DFT results

Formula, Symmetry, System, Functional, Remark, Result
carbon, Fd-3m, "As-vacancy complex, charge 0, spin 1/2, about C2h symmetry, nucleus: C with 4 C at 1.53 to 1.55 Å, 2.44 Å from the atom with the most spin, mean of 4 alike", r²SCAN on HSE06 geometries, in a test radical the isotropic part was over 25% off the all-electron value, ¹³C isotropic hyperfine parameter a_iso 6.28 MHz; ¹³C anisotropic hyperfine parameter b (A∥ = a + 2b) 2.21 MHz
chlorine substituting for oxygen in amorphous gallium zinc oxide with Ga:Zn = 2:1, -, "O site originally coordinated by three Ga at 1.86, 1.92 and 2.02 Å, Fermi level at the CBM, relative to ½Cl2 and ½O2", DD-PBE0, a learned potential made the glass; not checked against measurements; one site in one model, ΔE_f (charge +1) 2.94 eV; ΔE_f (charge -1) 1.96 eV
clean (111) surface of platinum, -, "Ru atom (in O3Ru; bonded to 3 O, and to Pt of the surface) of the adsorbed product of the step RuO4 → RuO3* + O*, coverage 0.94 × 10¹⁴ cm⁻²", r²SCAN ΔSCF on r²SCAN+rVV10 geometries, "its lab check passed, but had no case like this; the program warned about the relaxation's electronic state; its calibration, in a metal, may not carry over; the product may have lower forms; less sure for a transition metal in a compound", Ru 3d5/2 XPS peak position on a Fermi-referenced binding-energy scale calibrated with one measured line 282.27 eV
Ga–O bond cleavage by HCl in the gallium silicate cluster model Ga(OH)2(H2O)-OSi(OH)3 in aqueous solution, -, "3 more waters included explicitly, 1 mol dm⁻³ etchant with its components already associated, metal first takes up the new ligand", ωB97M-V/C-PCM//B3LYP-D4, "this method missed its lab check; the metal has fewer neighbors than in many solids, so may react far more easily than its film; the metal may hold too few waters; ωB97M-V's barriers on metals are below measured ones; forms with a further bridge, which can be much lower, were left out", Gibbs free energy barrier at 25 °C (largest rise from the reactants or any preceding minimum) 29.8 kJ mol⁻¹; base-10 logarithm of the per-bond Eyring rate in s⁻¹ at 25 °C and a pre-associated etchant concentration of 1 mol L⁻¹ 7.6
hydrogen interstitial defect in amorphous In-Ga-Zn oxide of metal composition In:Ga:Zn = 1:1:4, -, "sample #4, 156 atoms", HISS + transition-state theory with r²SCAN prefactors, "a learned potential made the glass; the activation energy is too high, to judge by measurements", activation energy E_a for diffusion of the defect with charge +1 between 100 and 400 °C 1.28 eV; log10 of the Arrhenius prefactor of the diffusivity in cm²/s for charge +1 between 100 and 400 °C -0.8
platinum dialuminide, Fm-3m, interstitial H (H_i) diffusion, PBEsol on rescaled r²SCAN geometries, not checked against measurements, activation barrier for 3D migration neglecting zero-point vibrational energy 0.30 eV
added Ru atom in a-HfAl2O5, -, "net charge 0, mean of the cells", r2SCAN meta-GGA, a learned potential made the glass; a saddle is unconfirmed, "atoms-in-molecules charge of Ru at the migration TS 0.03 e; total spin magnetic moment at the top of the migration barrier 0 μB; shortest interatomic distance to Ru at the migration transition state 2.05 Å; E_strain(TS) of the amorphous host, migration 1.25 eV"
SiO2 on the (001) surface of relaxed Si0.75Ge0.25, -, Si atom (bonded to 4 O at 1.59 to 1.61 Å; 6.1 Å into the amorphous SiO2 from the interface) in a stack, HSE06 hybrid DFT, one small model of the interface; the alloy is an ordered stand-in, "q_Si (IAO, ground state) 1.86 e"
dissociative electron capture by gaseous RhF(CO)3 to give Rh(CO)3 + F⁻, -, -, CCSD(T)//ωB97X-D3(BJ), not checked against measurements, thermodynamic threshold (T = 0 K) 1.02 eV
surface reaction TiNCl(ads) → TiCl(ads) + N(ads) on TiN(100) with mixed N/Ti termination, -, -, r²SCAN+rVV10//rev-vdW-DF2, the same calculation in rev-vdW-DF2 missed its lab check, E_a from the adsorbed reactant 3.65 eV
vapor-phase conversion of Rh(CH2CHCH2)(CO)2 and Zn(C2H5)2 into Rh(C2H5)(CO)2 and Zn(CH2CHCH2)(C2H5) by exchange of ligands, -, -, ωB97X-D3(BJ), -, interatomic distance R(Rh-C) of the newly created bond in the first product 2.05 Å; Mayer bond order (MBO) of the newly formed Rh–C bond in the first product 0.75; q_Hirshfeld(Rh) in product 1 0.14 e; r_Zn–C (new bond in product 2) 1.96 Å; MBO(Zn–C) for the new bond in the second product 1.02; Hirshfeld charge on Zn in the second product 0.49 e
"amorphous multicomponent oxide with In, Ga and Zn cations in a mole ratio of 4:1:1", -, "O atom (bonded to 2 In and 1 Ga; 1.56 Å from the defect) at interstitial H (charge -1; as a hydroxyl; nearest metals In at 2.4 Å, In at 2.4 Å, In at 2.5 Å, In at 2.9 Å and Ga at 3.0 Å)", HSE06 on r²SCAN geometries, "such values missed their lab check; a learned potential made the glass; metals trap two of the electrons, and in HSE06 such forms are almost never as stable as charge +1; includes a lasting rearrangement of the glass", ¹⁷O QCC (C_Q) 4.28 MHz
OH-covered m-ZrO2(-111) with 4.5 nm⁻² bridge-bonded OH, -, "etch step *Zr + *OH + HF(g) + H2O(g) → *Zr-F + H2O(g) + H2O(g) (HF turning OH into H2O, with H2O as the proton's relay), 1.33 nm^2 surface supercell", HSE06-D3(BJ)//r²SCAN+rVV10, not checked against measurements, "joint adsorption energy of both molecules prior to reaction, with negative values for bound states -2.07 eV; reaction energy at infinite separation of both reactants and products -0.53 eV; reaction energy from the separated reactants to the adsorbed products, before desorption -2.32 eV; total desorption energy of both gaseous products 1.79 eV"
bare Co(0001), -, "acetic acid adsorbed, 0.84 nm² cell", transition-state theory on r²SCAN+rVV10, -, "Arrhenius E_a for molecular desorption at 250 °C 0.79 eV; log₁₀ of the Arrhenius prefactor for desorption of the intact molecule, in s⁻¹, at 250 °C 16.5; log10 of the rate coefficient for molecular desorption in s⁻¹ at 150 °C 7.0; log10 of the rate coefficient for molecular desorption in s⁻¹ at 250 °C 8.9; log10 of the rate coefficient for molecular desorption in s⁻¹ at 350 °C 10.1; log10 of the rate coefficient for molecular desorption in s⁻¹ at 450 °C 10.9"
amorphous SiO2 with 4.1 OH groups/nm², -, "C atom (in a molecule with no bond to the surface; bonded to 3 H and O; one of 3 alike) of intact adsorbed Si(nPr)(OMe)3, coverage 0.69 × 10¹⁴ cm⁻²", r²SCAN on r²SCAN+rVV10 geometries, "one small patch, and a learned potential made the glass; the surface is metastable, as it has a lower form", "Bader atomic charge q(C) in the electronic ground state 0.47 e; net Bader charge of the core-ionized carbon atom, core-hole charge included -0.60 e; Bader electrons gained by the adsorbate upon core-hole creation (overestimates the charge transfer) 0.06; initial-state C 1s CLS range over like atoms (max − min) 0.23 eV"
"O-covered Ir(111) (0.25 ML, fcc sites, 2×2)", -, "C atom (in C5MoO5; bonded to O, and to O and Ir of the surface) of reacted Mo(CO)6 (split into C5MoO5 (on Ir and O) and CO (on Ir)), coverage 0.98 × 10¹⁴ cm⁻²", PBEsol ΔSCF on r²SCAN+rVV10 geometries, "its lab check passed, but had no case like this; other products may be lower", C 1s XPS peak position on a Fermi-referenced binding-energy scale calibrated with one measured line 286.77 eV